Simulation summary

PET-OMat-S (machine-learned potential) predicts that a neutral As self-interstitial in monoclinic BeAs₂ (space group #14) (48-site supercell, μ_As at the As-rich limit) has a defect formation enthalpy ΔHf of 2.26 eV.
PBEsol gives a neutral Mg interstitial in SrMg8Zn4 (space group C2/m) (26-atom cell, from the pure elements) (remark: doubtful) a defect formation enthalpy ΔHf of 1.23 eV.
HSE06 predicts that a neutral missing O atom (site 3 of 4) in monoclinic Sn₂La₅O₁₂ (space group #12) (38-atom simulation cell, with respect to the elemental phases) (remark: doubtful: it includes the strain energy of another functional's geometry) has a defect formation enthalpy ΔHf of -1.87 eV.
r²SCAN+D3(BJ) predicts that neutral H at an interstitial site in hexagonal MoWTa₂P₄ (space group #187) (32-atom simulation cell, with respect to the elemental phases) (remark: doubtful: it includes the strain energy of another functional's geometry) has a defect formation enthalpy ΔHf of 0.08 eV.
r²SCAN+SOC gives a neutral missing Si atom (site 6 of 7) in triclinic Si₇C₄Ge₃ (space group #1) (28-atom simulation cell, with respect to the elemental phases) (remark: doubtful: it includes the strain energy of another functional's geometry) a defect formation enthalpy ΔHf of 4.43 eV.
BEEF-vdW predicts that a neutral Sn vacancy (site 2 of 2) in CrPd12Sn3 (space group P4/mmm) (32-atom cell, from the pure elements) (remark: doubtful: it includes the strain energy of another functional's geometry) has a defect formation enthalpy ΔHf of 2.68 eV.
PET-OMat-S (machine-learned potential) gives neutral P on the Al site (site 1 of 4) in rhombohedral Al₄CdP₄Se (space group #160) (40-atom simulation cell, with respect to the elemental phases) a defect formation enthalpy ΔHf of 2.75 eV.
MACE-MPA-0 (machine-learned potential) predicts that neutral H at an interstitial site in cubic AlIrV₆ (space group #200) (32-atom simulation cell, with respect to the elemental phases) has a defect formation enthalpy ΔHf of -0.37 eV.
PET-OMat-S (machine-learned potential) gives a neutral Te self-interstitial in trigonal SnTe₂ (tin ditelluride) (space group #164) (27-site supercell, μ_Te at the Te-rich limit) (remark: doubtful: the cell, or its vacuum, may be too small for this result) a defect formation enthalpy ΔHf of 1.91 eV.
MACE-MPA-0 (machine-learned potential) predicts that neutral Ti on the Ni site in hexagonal AlNi₂Ti (space group #194) (32-atom simulation cell, with respect to the elemental phases) has a defect formation enthalpy ΔHf of 1.91 eV.
PET-MAD-S 1.6 (machine-learned potential) gives a neutral missing Ru atom in tetragonal Pd₂RuSc₃ (space group #123) (24-atom simulation cell, with respect to the elemental phases) a defect formation enthalpy ΔHf of 2.03 eV.
r²SCAN+SOC gives a neutral missing Al atom in hexagonal AlGaPt₂Zr₂ (space group #187) (36-atom simulation cell, with respect to the elemental phases) (remark: doubtful: it includes the strain energy of another functional's geometry) a defect formation enthalpy ΔHf of 2.36 eV.
r2SCAN gives a neutral missing As atom (next to 2 Ga and 2 In) in orthorhombic Al₃Ga₂InAs₆ (space group #25) (24-atom simulation cell, with respect to the elemental phases) a defect formation enthalpy ΔHf of 2.94 eV.
r2SCAN predicts that a neutral S-on-Pt antisite (next to 5 Se and 1 Te) in Pt4SSe4Te3 (space group Cm) (24-atom cell, from the pure elements) (remark: doubtful: it includes the strain energy of another functional's geometry) has a defect formation enthalpy ΔHf of 2.33 eV.
r2SCAN gives a neutral In vacancy in V3InC2 (space group P63/mmc) (48-atom cell, from the pure elements) a defect formation enthalpy ΔHf of 1.27 eV.
r2SCAN gives a neutral missing Ni atom (12-fold site) in orthorhombic Ni₅Si₂ (space group #66) (28-site supercell, μ_Si at the Si-rich limit) a defect formation enthalpy ΔHf of 0.57 eV.
HSE06 gives a neutral F interstitial in B2PSb (space group R3m) (32-atom cell, from the pure elements) (remark: doubtful: it includes the strain energy of another functional's geometry) a defect formation enthalpy ΔHf of 0.07 eV.
HSE06 gives neutral Ga on the Ca site in tetragonal Ga₂Pt₂Ca (space group #129) (30-atom simulation cell, with respect to the elemental phases) (remark: doubtful: it includes the strain energy of another functional's geometry) a defect formation enthalpy ΔHf of 2.34 eV.
PBEsol predicts that neutral Ga on the Ni site (site 2 of 3) in tetragonal Ga₃InNi₄La₂ (space group #115) (30-atom simulation cell, with respect to the elemental phases) has a defect formation enthalpy ΔHf of -0.02 eV.
r2SCAN predicts that a neutral missing Co atom in rhombohedral CoSrGe₂ (space group #166) (32-atom simulation cell, with respect to the elemental phases) has a defect formation enthalpy ΔHf of 0.52 eV.
BLYP+D3(BJ) predicts that a neutral missing In atom (site 1 of 4) in monoclinic In₄NP₂As (space group #6) (32-atom simulation cell, with respect to the elemental phases) (remark: doubtful: it includes the strain energy of another functional's geometry) has a defect formation enthalpy ΔHf of 2.68 eV.
r2SCAN predicts that neutral Ru on the Al site in orthorhombic AlRuZr (space group #63) (36-atom simulation cell, with respect to the elemental phases) has a defect formation enthalpy ΔHf of 1.74 eV.
r²SCAN+SOC gives a neutral missing Nb atom (site 3 of 3) in monoclinic TiNb₂C₃ (space group #12) (36-atom simulation cell, with respect to the elemental phases) (remark: doubtful: it includes the strain energy of another functional's geometry) a defect formation enthalpy ΔHf of 5.44 eV.
HSE06 predicts that neutral Ga on the Pt site in monoclinic GaPtRh₆ (space group #12) (32-atom simulation cell, with respect to the elemental phases) (remark: doubtful: it includes the strain energy of another functional's geometry) has a defect formation enthalpy ΔHf of -1.92 eV.